Computed values

According to sX-LDA, a free-standing 2D crystal of rhombohedral Bi<sub>2</sub>S<sub>2</sub>Te (R3m) (2 layers) (remark: doubtful) has an ionisation energy of 6.74 eV.